Computed values

When a Si-for-N substitution in wurtzite gallium nitride (spin magnetic moments of 1 and 0 μB in charge states +4 and +3, respectively, metastable in charge state +4) is calculated with r²SCAN (remark: it has rearranged away from the named sites; one charge is never the lowest (negative U); the same atoms are lower as another defect; an unsure charge correction; such barriers missed their lab check, and real ones can be far lower), the Marcus electron-capture barrier, q = +4 is 1.08 eV, the classical barrier to hole trapping by the defect in charge state +3, from configuration-coordinate curves is 0.09 eV and the ΔE_b for h⁺ capture (Marcus), initial charge state +3 is 0.09 eV. When an Os-for-Si substitution in beta-silicon nitride (spin magnetic moments of 1 and 0 μB in charge states +1 and 0, respectively) is calculated with HISS (remark: such barriers missed their lab check, and real ones can be far lower), the ΔE_b for h⁺ capture (Marcus), initial charge state 0 is 0.42 eV. We ran DD-r²SCAN on a Ca-for-Zr substitution in monoclinic zirconia (spin magnetic moments of 1 and 0 μB in charge states -1 and -2, respectively) (remark: one charge is never the lowest (negative U); from an extrapolated curve; such barriers missed their lab check, and real ones can be far lower) and found that its Marcus electron-capture barrier, q = -1 is 2.19 eV. We ran HISS on N on O's site next to interstitial H in monoclinic HfO2 in P21/c (on the O site with 3 Hf neighbours at a mean 2.08 Å, net spin 0 μB at charge +2 and 1 μB at charge +1) (remark: a lower electronic state was found; one charge is never the lowest (negative U); the carrier changes its orbital on the way; one vibration describes it poorly; such barriers missed their lab check, and real ones can be far lower) and found that its Marcus electron-capture barrier, q = +2 is 0.01 eV. We ran r²SCAN on a N-for-O substitution in β-gallium oxide (O site in a shell of 4 Ga, mean radius 2.01 Å, charge states 0 and -1 with net moments of 1 μB and 0 μB respectively, the 0 state being metastable) (remark: from an extrapolated curve; such barriers missed their lab check, and real ones can be far lower) and found that its Marcus electron-capture barrier, q = 0 is 0.19 eV. When a Co-for-Hf substitution in HZO in Pc, monoclinic (spin magnetic moments of 4 and 3 μB in charge states -1 and -2, respectively) is calculated with r²SCAN (remark: a real capture probably passes through an excited state; the host also self-traps holes; such barriers missed their lab check, and real ones can be far lower), the ΔE_b for h⁺ capture (Marcus), initial charge state -2 is 0.12 eV. We ran DD-r²SCAN on substitutional Be in diamond cubic silicon in Fd-3m, cubic (spin magnetic moments of 1 and 0 μB in charge states -1 and -2, respectively) (remark: from an extrapolated curve; such barriers missed their lab check, and real ones can be far lower) and found that its Marcus electron-capture barrier, q = -1 is 0.80 eV and its ΔE_b for h⁺ capture (Marcus), initial charge state -2 is 0.21 eV. We ran HISS on a Cu-for-Si substitution in α-quartz silica (spin magnetic moments of 3 and 2 μB in charge states 0 and -1, respectively) (remark: such barriers missed their lab check, and real ones can be far lower) and found that its ΔE_b for h⁺ capture (Marcus), initial charge state -1 is 0.39 eV. We ran r²SCAN on In on Si's site in 4H-SiC in P63mc (on the hexagonal site of Si, net spin 1 μB at charge 0 and 0 μB at charge -1) (remark: such barriers missed their lab check, and real ones can be far lower) and found that its ΔE_b for h⁺ capture (Marcus), initial charge state -1 is 0.01 eV. When a N-for-O substitution in IGZO in P2/m, monoclinic (ordered cations, at the O site with nearest neighbours 3 In + 1 Zn (d_avg = 2.12 Å), spin moment 0 μB in the +5 charge state and 1 μB in the +4 charge state) is calculated with r²SCAN (remark: it has rearranged away from the named sites; a lower electronic state was found; an unsure charge correction; one charge would lose its carrier to a band; such barriers missed their lab check, and real ones can be far lower), the Marcus electron-capture barrier, q = +5 is 0.42 eV, the classical barrier to hole trapping by the defect in charge state +4, from configuration-coordinate curves is 0.80 eV and the ΔE_b for h⁺ capture (Marcus), initial charge state +4 is 0.77 eV. When a Si-for-N substitution in w-aluminum nitride (spin magnetic moments of 2 and 1 μB in charge states +1 and 0, respectively) is calculated with HISS (remark: the carrier changes its orbital on the way; such barriers missed their lab check, and real ones can be far lower), the ΔE_b for h⁺ capture (Marcus), initial charge state 0 is 1.06 eV. We ran r²SCAN on interstitial Mn in zinc-blende SiGe in F-43m (an ordered alloy, net spin 5 μB at charge +2 and 4 μB at charge +1) (remark: the carrier changes its orbital on the way; such barriers missed their lab check, and real ones can be far lower) and found that its Marcus electron-capture barrier, q = +2 is 1.54 eV, its classical barrier to hole trapping by the defect in charge state +1, from configuration-coordinate curves is 0.00 eV and its ΔE_b for h⁺ capture (Marcus), initial charge state +1 is 0.00 eV. We ran DD-r²SCAN on a Zn interstitial in diamond-cubic germanium (spin magnetic moments of 1 and 0 μB in charge states +1 and 0, respectively) (remark: such barriers missed their lab check, and real ones can be far lower) and found that its Marcus electron-capture barrier, q = +1 is 2.48 eV and its classical barrier to hole trapping by the defect in charge state 0, from configuration-coordinate curves is 2.13 eV.